Crystal; Symmetry; Case; Functional; Calculated E_g [eV]
GeSiO4; P21; keeping the SnSiO4 lattice; HSE06@PBE; 6.08